Task: estimate the r²SCAN result for SrCaSn₂Te₄ (P2/m, monoclinic).
Answer: calculated largest energy gap near the Fermi level 1.385 eV and calculated electronic gap between occupied and empty levels 1.385 eV

Task: estimate the r2SCAN+D3(BJ) result for a substitutional Ga impurity at the Sn site in HfSn₃S₇Se (R3m, rhombohedral) (1 in 12).
Answer: calculated largest energy gap near the Fermi level 0.875 eV and calculated electronic gap between occupied and empty levels 0.000 eV

Q: What does M06-SX give for a substitutional Bi impurity at the Zn site in zinc dibromide (ZnBr₂) (P4₂/nmc, tetragonal) (1 in 8)?
A: The calculated largest energy gap near the Fermi level is 2.094 eV, the calculated electronic gap between occupied and empty levels is 1.582 eV, the net spin magnetic moment per cell is 1 μB and the maximum local spin moment is 0.476 μB.

Task: estimate the HSE06 result for a substitutional Cs impurity at the Ba site (11-fold site) in orthorhombic barium disilicide (12.5% Cs).
Answer: calculated largest energy gap near the Fermi level 1.245 eV and calculated electronic gap between occupied and empty levels 0.000 eV
Measurements on undoped BaSi2 (orthorhombic BaSi2 type, Pnma) find a band gap of 1.3 eV (300 K, indirect).

Task: estimate the HSE06 result for a substitutional Br impurity at the Se site in RbNa₂TaSe₄ (I4̄2m, tetragonal) (1 in 16).
Answer: calculated largest energy gap near the Fermi level 1.949 eV, calculated electronic gap between occupied and empty levels 0.782 eV and maximum local spin moment 0.638 μB

Q: What does HSE06 give for a neutral O interstitial defect in Y₂Sc₃GaN₆ (C2/m, monoclinic) (36-atom cell)?
A: The calculated largest energy gap near the Fermi level is 1.848 eV and the calculated electronic gap between occupied and empty levels is 1.848 eV.

Task: estimate the HISS result for a neutral Ga vacancy (site 2 of 4) in Ga4Se3S (Pmc21) (32-atom cell).
Answer: calculated largest energy gap near the Fermi level 1.178 eV, calculated electronic gap between occupied and empty levels 0.117 eV, net spin magnetic moment per cell 1 μB and maximum local spin moment 0.304 μB

Q: What does HSE06 give for a substitutional Hg impurity at the Al site in BiAlO₃ (P4mm, tetragonal) (1 in 8)?
A: The calculated largest energy gap near the Fermi level is 2.873 eV and the calculated electronic gap between occupied and empty levels is 0.000 eV.

Q: What does HSEsol give for V4O9N (P1) (middle pair) (remark: doubtful)?
A: The calculated largest energy gap near the Fermi level is 1.518 eV.

Task: estimate the HSE06 result for MgZn₂SSe₂ (I4̄m2, tetragonal).
Answer: calculated largest energy gap near the Fermi level 2.958 eV and calculated electronic gap between occupied and empty levels 2.958 eV

Q: What does r²SCAN give for a substitutional Co impurity at the Tl site in NaLa₂TlTe₄ (P2/m, monoclinic) (1 in 4)?
A: The calculated largest energy gap near the Fermi level is 1.276 eV and the calculated electronic gap between occupied and empty levels is 1.276 eV.

Task: estimate the HSE06 result for a neutral Ga-site vacancy (site 3 of 5) in ordered Ga₀.₈₇₅Al₀.₁₂₅Sb (Pmm2, orthorhombic) (32-atom cell).
Answer: calculated largest energy gap near the Fermi level 0.646 eV and calculated electronic gap between occupied and empty levels 0.000 eV

Task: estimate the HISS result for a substitutional Nb impurity at the La site (site 1 of 2) in cubic lanthanum(III) oxide (Ia3̄, cubic) (1 in 16) (remark: doubtful: the moment doesn't fit the electron count, so bands are partly filled on this k-mesh).
Answer: calculated largest energy gap near the Fermi level 3.117 eV, calculated electronic gap between occupied and empty levels 0.000 eV, net spin magnetic moment per cell 1.75 μB and maximum local spin moment 0.604 μB
When La2O3 (C-form, Ia-3) is measured, the optical gap is 5.6 eV (film, onset of strong absorption, UV absorption edge).

Task: estimate the HSE12 result for a substitutional I impurity at the Se site (next to 2 Mg) in BaCa₂MgSe₄ (Cmcm, orthorhombic) (12.5% I).
Answer: calculated largest energy gap near the Fermi level 2.559 eV, calculated electronic gap between occupied and empty levels 0.234 eV, net spin magnetic moment per cell 0.999 μB and maximum local spin moment 0.068 μB

Q: What does HSE06 give for InGa₃As₂Sb₂ (C2, monoclinic)?
A: The calculated largest energy gap near the Fermi level is 0.702 eV and the calculated electronic gap between occupied and empty levels is 0.702 eV.

Q: What does PBE0 give for ordered Ba₀.₂₅Ca₀.₇₅Se (P4/mmm, tetragonal)?
A: The calculated largest energy gap near the Fermi level is 3.523 eV and the calculated electronic gap between occupied and empty levels is 3.523 eV.

Task: estimate the PBEsol result for a neutral H interstitial defect in ZnBi₂MnO₆ (R3, rhombohedral) (30-atom cell) (remark: doubtful).
Answer: calculated largest energy gap near the Fermi level 0.601 eV

Task: estimate the HSE06 result for a neutral N-site vacancy (next to 2 Ga and 2 Zn) in ZnGa₂SnN₄ (Pmm2, orthorhombic) (32-atom cell).
Answer: calculated largest energy gap near the Fermi level 2.022 eV and calculated electronic gap between occupied and empty levels 0.000 eV

Task: estimate the HSE06 result for a substitutional In impurity at the Sn site in stannite MgCu₂SnSe₄ (1 in 4).
Answer: calculated largest energy gap near the Fermi level 0.975 eV and calculated electronic gap between occupied and empty levels 0.000 eV

Q: What does HSE06+D3(BJ) give for a neutral Ga vacancy (site 1 of 3) in In3Ga3Se5Te (P3m1) (48-atom cell)?
A: The calculated largest energy gap near the Fermi level is 0.793 eV and the calculated electronic gap between occupied and empty levels is 0.000 eV.

Task: estimate the HSE06 result for MgCd₂ZnO₄ (Cm, monoclinic).
Answer: calculated largest energy gap near the Fermi level 1.979 eV and calculated electronic gap between occupied and empty levels 1.979 eV

Q: What does PBEsol give for a neutral Sr-site vacancy in SrBeAsH (P4/nmm, tetragonal) (32-atom cell)?
A: The calculated largest energy gap near the Fermi level is 1.124 eV and the calculated electronic gap between occupied and empty levels is 0.000 eV.

Task: estimate the HSE06 result for a substitutional Hf impurity at the La site in SrLa₂S₂F₄ (I4/mmm, tetragonal) (1 in 10).
Answer: calculated largest energy gap near the Fermi level 2.481 eV and calculated electronic gap between occupied and empty levels 0.000 eV

Q: What does DD-r2SCANH give for a neutral Ga-site vacancy (site 2 of 3) in Ga₂AlP₃ (P4̄m2, tetragonal) (48-atom cell) (remark: doubtful: the moment doesn't fit the electron count, so bands are partly filled on this k-mesh)?
A: The calculated largest energy gap near the Fermi level is 1.404 eV, the calculated electronic gap between occupied and empty levels is 0.000 eV, the net spin magnetic moment per cell is 0.750 μB and the maximum local spin moment is 0.115 μB.

Task: estimate the DD-r2SCANH result for Ba₂GaNbO₆ (P4/mmm, tetragonal).
Answer: calculated largest energy gap near the Fermi level 2.525 eV and calculated electronic gap between occupied and empty levels 2.525 eV

Q: What does r2SCAN+rVV10 give for In substituting for Sn (next to 3 Br and 3 I) in Sn3Br2I4 (P-3m1) (1 in 12) (remark: doubtful: the moment doesn't fit the electron count, so bands are partly filled on this k-mesh)?
A: The calculated largest energy gap near the Fermi level is 0.780 eV and the calculated electronic gap between occupied and empty levels is 0.000 eV.

Q: What does BLYP+D3(BJ) give for In₂Ga₃Al₃N₈ (R3m, rhombohedral)?
A: The calculated largest energy gap near the Fermi level is 1.249 eV and the calculated electronic gap between occupied and empty levels is 1.249 eV.

Task: estimate the HSE06 result for a substitutional Ga impurity at the Ge site in SrZrGe₂O₇ (C2, monoclinic) (1 in 6).
Answer: calculated largest energy gap near the Fermi level 3.651 eV, calculated electronic gap between occupied and empty levels 2.123 eV, net spin magnetic moment per cell 1 μB and maximum local spin moment 0.789 μB

Task: estimate the r²SCAN result for a substitutional I impurity at the Cl site (6-fold site) in Cs₂ScCl₅ (P4/mmm, tetragonal) (1 in 20).
Answer: calculated largest energy gap near the Fermi level 3.810 eV and calculated electronic gap between occupied and empty levels 3.810 eV

Task: estimate the HSE06 result for a substitutional La impurity at the Sr site in BaSrMnO₄ (I4mm, tetragonal) (1 in 4).
Answer: calculated largest energy gap near the Fermi level 0.765 eV, calculated electronic gap between occupied and empty levels 0.000 eV, net spin magnetic moment per cell 1 μB and maximum local spin moment 3.575 μB

Q: What does PBEsol give for Tl substituting for Cd in BeCd3Se4 (P-43m) (1 in 12)?
A: The calculated largest energy gap near the Fermi level is 0.586 eV and the calculated electronic gap between occupied and empty levels is 0.000 eV.

Q: What does DD-r2SCANH give for GaB₄As₅ (Cm, monoclinic)?
A: The calculated largest energy gap near the Fermi level is 1.120 eV and the calculated electronic gap between occupied and empty levels is 1.120 eV.